Crystal  Functional  Remark  Energy of the defect at the boundary minus that of the same defect in bulk NiAl [eV]
diffusion of the pair of substitutional Nb and a vacancy on Ni sites along the Σ5 (310)[001] symmetric tilt grain boundary in CsCl-type NiAl  DFT (r2SCAN)  not checked against measurements  -2.37